Compound & Symmetry & Functional & Remark & Volume [Å³ per atom] \\
\hline
BiLi2RbCl6 & R-3, rhombohedral & DFT (r2SCAN) & - & 30.2 \\
K2Au2ZrTe4 & C222 & hybrid DFT (HSE06) & - & 33.3 \\
Ag2Pt3Cu3 & R-3m & DFT (PBEsol) & - & 14.2 \\
ZrAuZn$_2$ & Cmcm, no. 63 & DFT (PBEsol) & - & 16.5 \\
MgZn$_2$O$_3$ & C222$_1$, no. 20 & PET-OMAD-S (machine-learned potential) & - & 11.8 \\
TaNbSi2P2 & P4mm & DFT (r2SCAN) & - & 15.1 \\
TaSnPt$_2$Se$_8$ & Pm, no. 6 & optPBE-vdW & - & 24.9 \\
CaIrAlGa5 & P4mm & SevenNet-0 (machine-learned potential) & - & 19.4 \\
CuPb2 & Fm-3m & r2SCAN+SOC & - & 25.1 \\
Al$_3$As$_2$Sb & Pmn2$_1$, no. 31 & hybrid DFT (HSE06) & - & 24.9 \\
Mn3VCr3Ru & Pmmm & DFT (r2SCAN) & doubtful & 13.5 \\
Sr2Sb2O7 & Cmcm & DFT (PBEsol) & - & 14.1 \\
Ta$_4$Nb$_3$ & P6/mmm, no. 191 & HSE12s+SOC & - & 18.4 \\
Zr$_4$CuAu$_3$In$_4$ & P$\bar{4}$3m, no. 215 & DFT (r2SCAN) & - & 21.9 \\
Al2GaInB2Sb6 & C2, monoclinic & PET-OMAD-S (machine-learned potential) & - & 25.7 \\
KMo$_3$Te$_3$ & P6$_3$/m, no. 176 & DFT (PBEsol) & doubtful: two programs disagree under PBEsol & 26.1 \\
AgAl$_8$ & I4/mmm, no. 139 & DFT (PBEsol) & - & 16.2 \\
ordered YAs$_{0.75}$Sb$_{0.25}$ & Cmmm, no. 65 & DFT (r2SCAN) & - & 26.0 \\
LaOH & F$\bar{4}$3m, no. 216 & DFT (r2SCAN) & - & 15.2 \\
Y$_2$Zn$_3$ & Cmcm, no. 63 & DFT (PBEsol) & - & 20.6 \\
Al$_2$In$_2$PAsSb$_2$ & Amm2, no. 38 & OFR2 & - & 27.6 \\
GeSnC$_3$ & Imm2, no. 44 & DFT (r2SCAN) & - & 12.4 \\
Cd$_4$HgTeSSe$_3$ & Pm, no. 6 & PET-OMAD-S+D3(BJ) (machine-learned potential) & - & 27.7 \\
LaFeCoB$_2$ & I$\bar{4}$m2, no. 119 & hybrid DFT (HSE06) & - & 13.3 \\